Computed values

[CCSD(T)//ωB97X-D3(BJ)] gas-phase dissociative ionization e⁻ + CH3CO → CMe + O⁺ + 2 e⁻, parent molecule: acetyl radical (remark: not checked against measurements): thermochemical reaction threshold ΔE(0 K) = 21.25 eV
[rev-vdW-DF2] the reaction CH3NCH2* → CH3NCH* + H* on Co(0001): breaking C-H bond distance at the TS = 1.52 Å, TS imaginary mode frequency with a frozen slab (absolute value) = 794 cm^-1, net charge on the adsorbate at the saddle point (Bader partitioning) = -0.54 e, change in forward activation energy on including zero-point energy = -0.11 eV
[optB88-vdW//rev-vdW-DF2] reaction NbH3(Cp)* → NbH2(Cp)* + H* on Si-terminated NbSi2(10-12) (remark: this method puts whole depositions too far uphill; the surface itself rearranges): ΔE_r (each adsorbed species calculated separately) = -0.59 eV
[HSE06 ΔSCF on r²SCAN geometries] α-quartz silica, B substituting for Si next to Zr substituting for Si, charge -1, atom: O with 1 B at 1.46 Å and 1 Zr at 1.89 Å, 1.5 Å from the defect (remark: such values missed their lab check): O 1s BE shift vs. pristine crystal = -3.02 eV